- hexagonal TaSi2 (space group P6222, #180), interstitial Na (Na_i) diffusion: optB86b-vdW on r²SCAN geometries (remark: not checked against measurements) migration barrier (along [001]) 0.72 eV, migration barrier (in all three dimensions) 1.35 eV, solution energy at the highest saddle (against bulk Na) 7.23 eV